YAlN2 (Pna21), (010) surface, 10.5 Å film
functional: DFT-r2SCAN
EA: 1.53 eV

YAlCO (R-3m), (11-20) surface, 5.2 Å film
functional: r2SCAN+D3(BJ)-ATM
EA: 2.78 eV

B2NP (P-4m2), (100) surface, 7.2 Å film
functional: HISS
theoretical lowest direct band-gap energy E_dir: 1.964 eV

ZrCoZn4 (Pmma)
functional: PET-OMat-S (machine-learned potential)
bulk modulus K: 107 GPa

Pd5 Sc4 Y1 (P4/mmm, tetragonal), (110) surface plane, thickness t = 9.4 Å
functional: DFT-r2SCAN
E_vac − EF: 3.42 eV

Hf4 N5 (I4/m, tetragonal)
functional: DFT-r2SCAN
unit-cell edge length a: 7.158 Å
lattice parameter c: 4.409 Å

Al1 Cu1 Pt2 (P4/mmm, tetragonal)
functional: DFT-r2SCAN
unit-cell edge length a: 3.971 Å
lattice parameter c: 3.488 Å

Al1 Ca2 Ga3 Ir4 (P-4m2, tetragonal)
functional: vdW-DF3-opt1
electronic DOS in a window of about ±0.4 eV centered on the Fermi energy: 0.389 states/eV per atom

ZrAl2Si (I4/mmm), (100) surface, 9.6 Å film
functional: DFT-r2SCAN
E_vac − EF: 4.48 eV

Bi1 In1 Ni1 (F-43m, cubic), point defect Al_Ni, substituted fraction x = 1/8
functional: DFT-PBEsol
substitution energy: 0.82 eV

titanium aluminide (Pmma, orthorhombic), (010) surface plane, thickness t = 9.7 Å
functional: DFT-PBEsol
surface energy σ: 1.72 J/m²

Mo10 W1 (C2/m, monoclinic), (100) surface plane, thickness t = 9.5 Å
functional: DFT-PBEsol
E_vac − EF: 4.39 eV

iridium oxide (Pa-3, cubic), point defect As_Ir, substituted fraction x = 1/16
functional: r2SCAN+SOC
electronic DOS in a window of about ±0.4 eV centered on the Fermi energy: 0.526 states/eV per atom

Ba1 Cu3 O4 (Cmmm, orthorhombic)
functional: AM05
highest spin moment of any atom: 0.002 μ_B

MgZn7SeTe7 (Pmm2)
functional: optPBE-vdW
harmonic average of the effective mass of holes over crystal directions: 0.197 m_e
excess enthalpy over a mechanical mixture of Pmm2 Mg8SeTe7 and Pmm2 Zn8SeTe7: -8.356 meV per atom

Ag1 Pd1 Zn2 (P4/mmm, tetragonal), (110) surface plane, thickness t = 6.0 Å
functional: DFT-HSE06
remark: doubtful
electronic DOS in a window of about ±0.2 eV centered on the Fermi energy: 0.316 states/eV per atom

Fe2 Mn1 Ni3 (P4/nmm, tetragonal), (100) surface plane, thickness t = 10.4 Å
functional: DFT-HSE06
electronic DOS in a window of about ±0.2 eV centered on the Fermi energy: 0.338 states/eV per atom
spin polarisation near the Fermi level: -21.02 %
highest spin moment of any atom: 4.236 μ_B

Mn3Co2 (C2/m), (110) surface, 8.8 Å film
functional: SG4
remark: doubtful
electronic DOS in a window of about ±0.2 eV centered on the Fermi energy: 1.677 states/eV per atom

In1 Sr6 Zn1 (C2/m, monoclinic), point defect K_Sr (12-fold site), substituted fraction x = 1/24
functional: BEEF-vdW
electronic DOS in a window of about ±0.4 eV centered on the Fermi energy: 0.937 states/eV per atom

Al1 P1 Se3 (R3, rhombohedral)
functional: vdW-DF3-opt2
electron band mass: 0.29 m_e

Cd3 S4 Sn1 (P4/mmm, tetragonal), point defect Sn_Cd[0] (site 2 of 2), 32 atoms per supercell
functional: DFT (LDA)
electronic DOS in a window of about ±0.4 eV centered on the Fermi energy: 0.159 states/eV per atom

C3 Ge2 Si3 (Amm2, orthorhombic), point defect V_Si[0] (3-fold site), 32-atom supercell, referenced to the pure elements
functional: DFT (LDA)
remark: doubtful: it includes the strain energy of another functional's geometry
defect formation energy: -0.41 eV

Hf3Zr3P2As2 (Cm)
functional: MS0
remark: doubtful: it includes the strain energy of another functional's geometry
formation energy from the elements: -0.91 eV per atom

Ir2 Mo1 Rh1 (Cmcm, orthorhombic), point defect Mn_Rh, substituted fraction x = 1/8
functional: DFT-HSE06
electronic DOS in a window of about ±0.4 eV centered on the Fermi energy: 0.485 states/eV per atom

Ge9C (Cm), (010) surface, 3.9 Å film
functional: DFT-r2SCAN
E_vac − EF: 4.60 eV

Au2 Cs2 S4 Sn1 (C2/c, monoclinic)
functional: DFT-HSE06
theoretical maximum gap around the Fermi energy: 3.186 eV
theoretical E_gap (HOMO-LUMO): 3.186 eV

Cd1 Mg1 S1 Te1 (P3m1, trigonal)
functional: DFT-HSE06
theoretical maximum gap around the Fermi energy: 1.303 eV
theoretical E_gap (HOMO-LUMO): 1.303 eV

Pb3CdSnTe5 (Cm), In substituting for Pb (site 2 of 3), 1 in 9
functional: DFT-PBEsol
unit-cell edge length a: 7.729 Å
unit-cell parameter b: 4.456 Å
lattice parameter c: 18.38 Å
doped-site bond distance d_avg, averaged over the 6 nearest neighbours: 3.122 Å
change in cell volume per atom: -0.871 %

Hf3In (P63/mmc)
functional: DFT-r2SCAN
c33: 220.8 GPa
c44: 57.74 GPa
Poisson's ratio (Hill): 0.290
polycrystalline longitudinal sound velocity: 3.864 km/s
transverse elastic wave velocity in the polycrystal: 2.102 km/s
Debye temperature (elastic): 250.8 K

Zn2GaPN4 (Pmn21)
functional: DFT-PBEsol
mean electronic dielectric constant ε∞: 5.503
mean long-wavelength refractive index: 2.346

TaVCrCo (I4/mmm)
functional: PET-OMat-S (machine-learned potential)
bulk modulus K: 205 GPa

Au3 In2 Ni4 (C2/m, monoclinic)
functional: MACE-MPA-0 (machine-learned potential)
formation energy from the elements: -0.05 eV per atom